Calculated properties

In5GaTeSe5, atomically thin sheet by DFT (PBEsol) => mixing enthalpy ΔH_mix with respect to In5GaSe6 and In5GaTe6 in the same 2D structure 6.557 meV atom⁻¹